## pristine Ru(0001), Ru atom (in C12H13Ru; bonded to 8 C, and to 3 Ru of the surface) of reacted (benzene)(1,3-cyclohexadiene)ruthenium (split into C12H13Ru (on Ru) and H (on Ru)), coverage 0.99 per nm²
r2SCAN ΔSCF on r2SCAN+rVV10 geometries results
remark: its lab check passed, but had no case like this; other products may be lower; less sure for a transition metal in a compound
core-level Ru 3d5/2 binding energy (from the Fermi level, calibrated to one measured line): 280.08 eV
core-level Ru 3d5/2 binding-energy shift (relative to the substrate's own line): 0.08 eV
initial-state part of the Ru 3d5/2 shift (relative to the substrate's own line): -0.33 eV
final-state (screening) part of the Ru 3d5/2 shift (relative to the substrate's own line): 0.41 eV

## bare RuAl(110), surface Ru atom (bonded to 6 Al and 4 Ru, and to P of the adsorbate; level with the adsorbate-free surface's top heavy atom; one of 2 alike) beside reacted PCl3 (split into P (on Al and Ru) and 3 × Cl (on Al and Ru)), coverage 1.00 per nm²
PBEsol ΔSCF on r2SCAN+rVV10 geometries results
remark: its lab check passed, but had no case like this; its calibration, in a metal, may not carry over; other products may be lower
core-level Ru 3d5/2 binding energy (from the Fermi level, calibrated to one measured line): 279.01 eV